DFT results

Compound	Theory	Remark	Result
a-As0.23Sb0.34Se0.43	r²SCAN+rVV10	a learned potential made the glass	harmonic phonon specific heat at 100 K 0.202 J/(g K); harmonic phonon specific heat at 150 K 0.234 J/(g K); harmonic phonon specific heat at 200 K 0.248 J/(g K); harmonic phonon specific heat at 250 K 0.255 J/(g K); harmonic phonon specific heat at 300 K 0.259 J/(g K); harmonic phonon specific heat at 400 K 0.264 J/(g K)
a-Si0.38B0.34Al0.28O1.69	r²SCAN+rVV10	a learned potential made the glass; the cells have voids	harmonic phonon specific heat at 500 K 1.05 J/(g K); harmonic phonon specific heat at 600 K 1.13 J/(g K)
amorphous C42Si35H23 at 2.383 g/cm³	r²SCAN+rVV10	a learned potential made the glass	harmonic phonon specific heat at 500 K 1.17 J/(g K); harmonic phonon specific heat at 600 K 1.26 J/(g K)
amorphous hafnium zirconium magnesium oxynitride (Zr/(Hf+Zr+Mg) = 0.11, Mg/(Hf+Zr+Mg) = 0.09, N/(N+O) = 0.35)	r²SCAN+rVV10	a learned potential made the glass	harmonic phonon specific heat at 500 K 0.325 J/(g K); harmonic phonon specific heat at 600 K 0.335 J/(g K)
a-B-N-H (46 at.% N and 8 at.% H, balance B, density 2.975 g/cm³)	r²SCAN+rVV10	a learned potential made the glass; the glass is under strong stress	harmonic phonon specific heat at 500 K 1.35 J/(g K); harmonic phonon specific heat at 600 K 1.53 J/(g K)
Fe0.57Hf0.18B0.25 amorphous alloy	r²SCAN	a learned potential made the glass	harmonic phonon specific heat at 100 K 0.172 J/(g K); harmonic phonon specific heat at 150 K 0.236 J/(g K); harmonic phonon specific heat at 200 K 0.275 J/(g K); harmonic phonon specific heat at 250 K 0.300 J/(g K); harmonic phonon specific heat at 300 K 0.317 J/(g K); harmonic phonon specific heat at 400 K 0.337 J/(g K)
a-TeO2–Li2O–TiO2 (80 mol% TeO2, 15 mol% Li2O, 5 mol% TiO2)	r²SCAN+rVV10	a learned potential made the glass	harmonic phonon specific heat at 100 K 0.203 J/(g K); harmonic phonon specific heat at 150 K 0.286 J/(g K); harmonic phonon specific heat at 200 K 0.348 J/(g K); harmonic phonon specific heat at 250 K 0.394 J/(g K); harmonic phonon specific heat at 300 K 0.427 J/(g K); harmonic phonon specific heat at 400 K 0.471 J/(g K)
a-Ag0.15Sb0.35Se0.5	r²SCAN+rVV10	a learned potential made the glass	harmonic phonon specific heat at 500 K 0.251 J/(g K); harmonic phonon specific heat at 600 K 0.252 J/(g K)
amorphous Al65Hf19Ti16 oxide	r²SCAN+rVV10	a learned potential made the glass	harmonic phonon specific heat at 100 K 0.169 J/(g K); harmonic phonon specific heat at 150 K 0.285 J/(g K); harmonic phonon specific heat at 200 K 0.385 J/(g K); harmonic phonon specific heat at 250 K 0.465 J/(g K); harmonic phonon specific heat at 300 K 0.528 J/(g K); harmonic phonon specific heat at 400 K 0.612 J/(g K)
a-Sn0.09Te0.74S0.17	r²SCAN+rVV10	a learned potential made the glass	harmonic phonon specific heat at 500 K 0.223 J/(g K); harmonic phonon specific heat at 600 K 0.224 J/(g K)
amorphous Fe65P21Zr8Ga6	r²SCAN	a learned potential made the glass	harmonic phonon specific heat at 500 K 0.442 J/(g K); harmonic phonon specific heat at 600 K 0.446 J/(g K)
a-Ge0.36Se0.64	r²SCAN+rVV10	a learned potential made the glass	harmonic phonon specific heat at 100 K 0.217 J/(g K); harmonic phonon specific heat at 150 K 0.263 J/(g K); harmonic phonon specific heat at 200 K 0.286 J/(g K); harmonic phonon specific heat at 250 K 0.299 J/(g K); harmonic phonon specific heat at 300 K 0.306 J/(g K); harmonic phonon specific heat at 400 K 0.314 J/(g K)
a-Al0.51Si0.25Zr0.24O1.75	r²SCAN+rVV10	a learned potential made the glass	harmonic phonon specific heat at 100 K 0.213 J/(g K); harmonic phonon specific heat at 150 K 0.351 J/(g K); harmonic phonon specific heat at 200 K 0.468 J/(g K); harmonic phonon specific heat at 250 K 0.562 J/(g K); harmonic phonon specific heat at 300 K 0.637 J/(g K); harmonic phonon specific heat at 400 K 0.742 J/(g K)
amorphous silicon lanthanum oxynitride (La/(Si+La) = 0.33, N/(N+O) = 0.39)	r²SCAN+rVV10	a learned potential made the glass	harmonic phonon specific heat at 500 K 0.592 J/(g K); harmonic phonon specific heat at 600 K 0.624 J/(g K)
amorphous Ge7Te54S39	r²SCAN+rVV10	a learned potential made the glass	harmonic phonon specific heat at 500 K 0.281 J/(g K); harmonic phonon specific heat at 600 K 0.283 J/(g K)
a-Ge0.44Te0.5Se0.06	r²SCAN+rVV10	a learned potential made the glass	harmonic phonon specific heat at 100 K 0.194 J/(g K); harmonic phonon specific heat at 150 K 0.220 J/(g K); harmonic phonon specific heat at 200 K 0.231 J/(g K); harmonic phonon specific heat at 250 K 0.237 J/(g K); harmonic phonon specific heat at 300 K 0.240 J/(g K); harmonic phonon specific heat at 400 K 0.244 J/(g K)
a-Hf0.91Te0.09O2	r²SCAN+rVV10	a learned potential made the glass	harmonic phonon specific heat at 100 K 0.119 J/(g K); harmonic phonon specific heat at 150 K 0.174 J/(g K); harmonic phonon specific heat at 200 K 0.219 J/(g K); harmonic phonon specific heat at 250 K 0.252 J/(g K); harmonic phonon specific heat at 300 K 0.276 J/(g K); harmonic phonon specific heat at 400 K 0.307 J/(g K)
Fe0.52Cr0.25B0.23 amorphous alloy	r²SCAN	a learned potential made the glass	harmonic phonon specific heat at 100 K 0.238 J/(g K); harmonic phonon specific heat at 150 K 0.343 J/(g K); harmonic phonon specific heat at 200 K 0.407 J/(g K); harmonic phonon specific heat at 250 K 0.449 J/(g K); harmonic phonon specific heat at 300 K 0.476 J/(g K); harmonic phonon specific heat at 400 K 0.508 J/(g K)
a-Sb0.21Te0.14S0.65	r²SCAN+rVV10	a learned potential made the glass	harmonic phonon specific heat at 100 K 0.241 J/(g K); harmonic phonon specific heat at 150 K 0.296 J/(g K); harmonic phonon specific heat at 200 K 0.328 J/(g K); harmonic phonon specific heat at 250 K 0.346 J/(g K); harmonic phonon specific heat at 300 K 0.357 J/(g K); harmonic phonon specific heat at 400 K 0.370 J/(g K)
amorphous Ti35Zr6Te59 oxide	r²SCAN+rVV10	a learned potential made the glass	harmonic phonon specific heat at 100 K 0.195 J/(g K); harmonic phonon specific heat at 150 K 0.284 J/(g K); harmonic phonon specific heat at 200 K 0.352 J/(g K); harmonic phonon specific heat at 250 K 0.402 J/(g K); harmonic phonon specific heat at 300 K 0.440 J/(g K); harmonic phonon specific heat at 400 K 0.488 J/(g K)
Fe0.75Zr0.05B0.2 amorphous alloy	r²SCAN	a learned potential made the glass	harmonic phonon specific heat at 100 K 0.226 J/(g K); harmonic phonon specific heat at 150 K 0.323 J/(g K); harmonic phonon specific heat at 200 K 0.381 J/(g K); harmonic phonon specific heat at 250 K 0.417 J/(g K); harmonic phonon specific heat at 300 K 0.441 J/(g K); harmonic phonon specific heat at 400 K 0.469 J/(g K)
amorphous silicon calcium boron oxynitride (Ca/(Si+Ca+B) = 0.26, B/(Si+Ca+B) = 0.12, N/(N+O) = 0.41)	r²SCAN+rVV10	a learned potential made the glass	harmonic phonon specific heat at 500 K 0.944 J/(g K); harmonic phonon specific heat at 600 K 1.00 J/(g K)
a-Ga0.17As0.5Se0.33	r²SCAN+rVV10	a learned potential made the glass	harmonic phonon specific heat at 500 K 0.324 J/(g K); harmonic phonon specific heat at 600 K 0.326 J/(g K)
a-Si-H (42 at.% H, balance Si, density 1.839 g/cm³)	r²SCAN+rVV10	a learned potential made the glass	harmonic phonon specific heat at 100 K 0.345 J/(g K); harmonic phonon specific heat at 150 K 0.531 J/(g K); harmonic phonon specific heat at 200 K 0.693 J/(g K); harmonic phonon specific heat at 250 K 0.820 J/(g K); harmonic phonon specific heat at 300 K 0.917 J/(g K); harmonic phonon specific heat at 400 K 1.05 J/(g K)